First-principles data

When HCN adsorbate on the silicon-terminated (112) face of tetragonal-phase MoSi₂ is calculated with RPBE//rev-vdW-DF2 (remark: the same calculation in rev-vdW-DF2 missed its lab check; the surface itself rearranges), the ΔE_ads (negative for stable adsorption) is -0.89 eV and the formation energy w.r.t. CH₄(g) + NH₃(g) + H₂(g) is 2.31 eV.

We ran PBEsol at r2SCAN's lattice on N on O's site in HfSiO4 (space group I41/amd) (charge -1, Cs symmetry) and found that its N-Si bond distance at the defect site is 1.651 Å.

We ran optB88-vdW//rev-vdW-DF2 on EtCp adsorbed on Ru(10-15) (remark: the same calculation in rev-vdW-DF2 missed its lab check) and found that its ΔE_form (ref. CH₄(g) and H₂(g)) is 4.41 eV.

We ran r2SCAN+rVV10 on the reaction N-H* + Hf(NEtMe)4 → N-Hf(NEtMe)3* + HNEtMe (first ligand exchange) on α-cristobalite SiO2(101) with 4.9 NH2 per nm² (1.63 nm² cell) (remark: the surface is metastable, as it has a lower form) and found that its R(H-N) in the transition-state geometry, new bond is 1.33 Å, its R(Hf-N) in the transition-state geometry, new bond is 2.44 Å, its transition-state interatomic distance of the N–H bond broken in the reaction is 1.29 Å, its transition-state interatomic distance of the Hf–N bond broken in the reaction is 2.22 Å and its lower bound on the TS imaginary frequency is 1041 cm^-1.

When gaseous CuCp (name: (cyclopentadienyl)copper) is calculated with CCSD(T)//ωB97X-D3(BJ) (remark: not checked against measurements), the vertical ionization energy is 7.77 eV, the ionization energy (adiabatic) is 7.61 eV and the vertical electron affinity (VEA) is 0.73 eV.

We ran r2SCAN-D4//ωB97X-D3(BJ) on the gas-phase dissociative electron attachment e⁻ + SiF3(NHMe) → SiF2(NHMe)⁻ + F (remark: not checked against measurements) and found that its thermochemical reaction threshold ΔE(0 K) is 5.34 eV.

We ran HSE on a Cu(Hf) center in ordered Hf₀.₅Zr₀.₅O₂ (space group Pc) (polar orthorhombic phase, Hf and Zr in alternate (001) planes, charge -1, spin 1, about C1 symmetry, nucleus: Zr with 7 O at 2.04 to 2.28 Å, 3.5 Å from the atom with the most spin) (remark: hardly checked against measurements for such a metal; the isotropic part is numerically unsure by about 3 MHz; the isotropic part lacks core polarization) and found that its a_iso(⁹¹Zr) is -3.81 MHz.

We ran HSE06 (relaxed in HSE06) on chlorine incorporated in place of oxygen in an amorphous oxide of In, Ga and Zn in the atomic ratio 1:3:6 (original site bonds O–Ga 1.83 Å, O–Zn 2.04 Å, O–In 2.13 Å, E_F = E_CBM, chemical potentials from ½Cl₂ and ½O₂) (remark: a learned potential made the glass; not checked against measurements; one site in one model) and found that its ΔE_f (charge +1) is 1.39 eV and its ΔE_f (charge -1) is 2.34 eV.

We ran LAK on r2SCAN geometries on an O atom (bonded to 3 In and 1 Zn at 1.94 to 2.16 Å) in amorphous In-Ga-Zn-O (In:Ga:Zn = 1:1:4) (pristine structure from quench run 2) (remark: such values missed their lab check; a learned potential made the glass) and found that its ¹⁷O NMR quadrupolar coupling parameter C_Q is 1.67 MHz.

We ran r²SCAN on Ta diffusing by the vacancy mechanism in NW₂ (space group I4₁/amd) (replacing tungsten, with a tungsten-site vacancy as its partner) and found that its tantalum Bader net charge in the minimum-energy state is 1.70 e, its Ta magnetic moment in the lowest-energy configuration is 0.0 Bohr magnetons, its defect relaxation volume in the ground state is 2.6 Å^3 and its shortest Ta–N interatomic distance in the most stable configuration is 2.08 Å.

When an ordered monolayer of the phosphonic acid C8H19O3P (R-PO(OH)2 → RPO3H* + H*, R = octyl, H* on a surface anion) on bare wurtzite ZnO(10-10) (3.98 molecules per nm², 2 per cell) is calculated with r2SCAN+rVV10 on rev-vdW-DF2 geometries (remark: not checked against measurements; a proton has passed between the heads, so the equation gives their average form), the SAM formation energy per molecule vs the unfunctionalized surface and gas-phase precursor (negative if exothermic) is -3.71 eV.

We ran r2SCAN+rVV10 on epitaxial Ti strained to the in-plane lattice of Mo(100) (3 atomic layers) (remark: the slab's magnetism may be an artefact) and found that its electronic work function (EWF) is 3.44 eV, its shortest interfacial bond length to substrate Mo is 2.72 Å, its magnitude of the topmost atomic layer's Hirshfeld magnetic moment per atom (spin only) is 0.14 Bohr magnetons and its ε_d − E_F (top layer) is 1.14 eV.

We ran HSE06 on r2SCAN+rVV10 geometries on 1L-WS₂ on polar 1L-Al₂Se₃ (α-In₂Se₃ type) (√3×√3 polar layer rotated 30° and strained to the 2×2 WS₂ lattice, octahedrally coordinated side toward the overlayer, polarization away from it) (remark: not checked against measurements) and found that its calculated electronic band gap is 1.4 eV.

When P on Re's site at the I2 stacking fault on (0001) in Re (space group P63/mmc) is calculated with r²SCAN (remark: not checked against measurements; the reference site may not be converged), the segregation energy at the site closest to the fault plane (negative = bound) is 0.497 eV and the ΔE_seg (most favorable site near the fault, negative = segregation favored) is 0.074 eV.

When an N atom (bonded to 3 Ga at 1.99 Å and 2 Al at 2.02 to 2.29 Å; 5.0 Å from the defect's centre; 4.0 Å into the Al0.25Ga0.75N from the interface at the N face (000-1) of GaN) at an N vacancy (charge +3; 0.9 Å into the GaN from the interface at the N face (000-1) of GaN) in a stack of commensurately strained Al₀.₂₅Ga₀.₇₅N on (0001) GaN is calculated with HSE (remark: one small model of the interface; the alloy is an ordered stand-in), the IAO partial charge on N in the ground state is -0.92 e.

When CH₃CH₂CH₃* -> CH₃CH₂CH₂* + H* on δ-Ni₂Si(100) with Ni termination, in the b < a < c setting is calculated with rev-vdW-DF2, the C-H bond length in the transition state (breaking bond) is 1.69 Å, the magnitude of the imaginary frequency at the transition state in the rigid-slab approximation is 875 cm^-1, the q_Bader(ads) at the TS is -0.12 e and the ZPE(TS) − ZPE(reactant state) is -0.15 eV.

We ran CCSD(T)//ωB97X-D3(BJ) on the gas-phase dissociative ionization e⁻ + Hdmpd → (CH3)2CCHCCH2 + CH3⁺ + 2 e⁻ (parent molecule: 2,4-dimethyl-1,3-pentadiene) and found that its thermochemical reaction threshold ΔE(0 K) is 13.54 eV.

We ran r2SCAN+rVV10 on the reaction MoO2Cl2 → MoO2Cl* + Cl* at a full inhibitor layer of pivalic acid (bound by tBuCOOH → C5H9O* + O* + ½ H2; 2.6 per nm²) on clean (110) facet of Mo (in-plane cell area 1.54 nm²) (remark: not checked against measurements; the top may be a constrained point on the way into the layer) and found that its transition-state energy relative to the separated reactants is -0.14 eV.

We ran CCSD(T)//ωB97X-D3(BJ) on the gas-phase EI fragmentation pathway IrOCl₃ + e⁻ → IrCl₃ + O⁺ + 2e⁻ (remark: not checked against measurements; some of this molecule's thresholds have a large triples correction) and found that its thermochemical reaction threshold ΔE(0 K) is 17.47 eV.

We ran ωB97M-V/SMD//B3LYP-D4 with 12 explicit outer waters on the aqueous [Hf(C₂H₃O₂)(OH)(H₂O)₄]²⁺ ion (pentagonal bipyramidal, singlet, ligand bound by 2 carboxyl O; ligand, in any protonation state: acetate) and found that its total charge on the outer waters from IAO population analysis is 0.68 e.

We ran transition-state theory on r2SCAN+rVV10 on the reaction [C5H4N]* + HfCp(NMe2)3 → NMe2* + [C5H4N]Hf(C5H5)(NMe2)2* (HfCp(NMe2)3 = (cyclopentadienyl)tris(dimethylamido)hafnium) at a full inhibitor layer of pyridine (bound by pyridine → C5H4N* + ½ H2; 4.7 per nm²) on bare W(110) (1.48 nm² cell, gas at 10 Pa) (remark: not checked against measurements; from a constrained structure, not a true saddle; with estimated vibrations) and found that its log10 of the forward prefactor in s⁻¹ at 250 °C, with the adsorbed state as the initial state is 8.2 and its log k (base 10, k in s⁻¹) for the surface reaction from the adsorbed state at 250 °C is -47.4.

We ran r2SCAN+rVV10 on one H2 molecule in amorphous Nb2O5 (at one cell's lowest site, centred 2.59 Å from the nearest atom of the undisturbed glass, closest contact H to O 2.38 Å) (remark: not checked against measurements; a learned potential made the glass) and found that its insertion energy (from the gas phase, negative when bound) is -0.07 eV and its ΔZPE of dissolution is 0.09 eV.

When a Pb(Ga) center in GaN (spin state with total moment 0 μB for defect charge +1 and 1 μB for defect charge 0) is calculated with r²SCAN (remark: such energies were too low in their lab check), the vertical photoionization energy for electron emission from charge state 0 is 0.96 eV and the vertical emission energy for radiative hole capture at charge state 0 is 1.40 eV.

We ran rev-vdW-DF2 on acetylacetone (enol) adsorbed on bare cubic TaN(100), distorted (intact molecule, surface coverage 0.65 nm^-2) (remark: the same calculation in r2SCAN+rVV10 missed its lab check; the thin slab distorts; the surface is metastable, as it has a lower form; at best metastable, as a reacted form is lower in r2SCAN+rVV10) and found that its binding energy to the surface (negative if bound) is -2.99 eV.